Calculated properties

| compound | system | functional | remark | transition-state interatomic distance of the Si–C bond broken in the reaction [Å] | lower bound on the imaginary frequency of the transition state [cm^-1] |
|---|---|---|---|---|---|
| bare Rh(111) facet | reaction SiMe3* → SiMe2* + Me* (further dissociation; following SiMe3(NMe2) → SiMe3* + NMe2*; the grafted Si is bonded to one Rh of the surface), lateral cell area of 0.99 nm² | r2SCAN+rVV10 | r2SCAN+rVV10's magnetism here may be an artefact | 2.06 | 121 |